Simulation summary

r2SCAN+rVV10 gives La3Ge3Cl2 (space group C2/m) a current spin polarization (I$_{maj}$ − I$_{min}$)/(I$_{maj}$ + I$_{min}$) of 0.0 %, a v$_F$ (rms) of 3.47 10⁵ m/s, a lowest plasma frequency ω$_p$ along any direction of 0.64 eV, a resistivity × mean free path (ρλ) of 51.8 10⁻¹⁶ Ω m², a ρλ along the best axis of 23.4 10⁻¹⁶ Ω m² and a ρ$_{0λ}$ along the worst transport axis of 330.5 10⁻¹⁶ Ω m².
r2SCAN+rVV10 predicts that Nb4C2PS2 (space group R3m) has a current spin polarization (I$_{maj}$ − I$_{min}$)/(I$_{maj}$ + I$_{min}$) of 0.0 %, a v$_F$ (rms) of 4.51 10⁵ m/s, a lowest plasma frequency ω$_p$ along any direction of 1.14 eV, a resistivity × mean free path (ρλ) of 24.6 10⁻¹⁶ Ω m², a ρλ along the best axis of 17.3 10⁻¹⁶ Ω m² and a ρ$_{0λ}$ along the worst transport axis of 158.3 10⁻¹⁶ Ω m².
r²SCAN gives Li2PtGa (space group F-43m) a current spin polarization (I$_{maj}$ − I$_{min}$)/(I$_{maj}$ + I$_{min}$) of 0.0 %, a lowest plasma frequency ω$_p$ along any direction of 7.58 eV, a largest principal value of the plasma frequency tensor of 7.58 eV, a resistivity × mean free path (ρλ) of 8.6 10⁻¹⁶ Ω m², a ρλ along the best axis of 8.6 10⁻¹⁶ Ω m² and a ρ$_{0λ}$ along the worst transport axis of 8.6 10⁻¹⁶ Ω m².
r2SCAN+rVV10 gives Zr$_2$P$_3$S (space group No. 129) a current spin polarization (I$_{maj}$ − I$_{min}$)/(I$_{maj}$ + I$_{min}$) of 0.0 %, a v$_F$ (rms) of 5.96 10⁵ m/s, a lowest plasma frequency ω$_p$ along any direction of 0.76 eV, a resistivity × mean free path (ρλ) of 22.7 10⁻¹⁶ Ω m², a ρλ along the best axis of 15.6 10⁻¹⁶ Ω m² and a ρ$_{0λ}$ along the worst transport axis of 285.3 10⁻¹⁶ Ω m².
r2SCAN+rVV10 predicts that ErCoSi$_2$ (space group No. 63) has a current spin polarization (I$_{maj}$ − I$_{min}$)/(I$_{maj}$ + I$_{min}$) of 0.0 %, a v$_F$ (rms) of 5.69 10⁵ m/s, a lowest plasma frequency ω$_p$ along any direction of 2.76 eV, a resistivity × mean free path (ρλ) of 12.5 10⁻¹⁶ Ω m², a ρλ along the best axis of 8.4 10⁻¹⁶ Ω m² and a ρ$_{0λ}$ along the worst transport axis of 33.9 10⁻¹⁶ Ω m².
r²SCAN predicts that YAuAl (space group No. 62) has a current spin polarization (I$_{maj}$ − I$_{min}$)/(I$_{maj}$ + I$_{min}$) of 0.0 %, a lowest plasma frequency ω$_p$ along any direction of 2.80 eV, a largest principal value of the plasma frequency tensor of 4.52 eV, a resistivity × mean free path (ρλ) of 18.4 10⁻¹⁶ Ω m², a ρλ along the best axis of 11.3 10⁻¹⁶ Ω m² and a ρ$_{0λ}$ along the worst transport axis of 28.2 10⁻¹⁶ Ω m².
r2SCAN+rVV10 predicts that Sr$_3$RhPt$_2$ (space group No. 193) has a current spin polarization (I$_{maj}$ − I$_{min}$)/(I$_{maj}$ + I$_{min}$) of -13 %, a v$_F$ (rms) of 6.98 10⁵ m/s, a lowest plasma frequency ω$_p$ along any direction of 1.99 eV, a resistivity × mean free path (ρλ) of 28.9 10⁻¹⁶ Ω m², a ρλ along the best axis of 13.9 10⁻¹⁶ Ω m² and a ρ$_{0λ}$ along the worst transport axis of 63.1 10⁻¹⁶ Ω m².
r2SCAN+rVV10 gives WReTe$_2$ (space group No. 6) a current spin polarization (I$_{maj}$ − I$_{min}$)/(I$_{maj}$ + I$_{min}$) of 0.0 %, a v$_F$ (rms) of 2.51 10⁵ m/s, a lowest plasma frequency ω$_p$ along any direction of 0.48 eV, a resistivity × mean free path (ρλ) of 52.1 10⁻¹⁶ Ω m², a ρλ along the best axis of 22.9 10⁻¹⁶ Ω m² and a ρ$_{0λ}$ along the worst transport axis of 249.1 10⁻¹⁶ Ω m².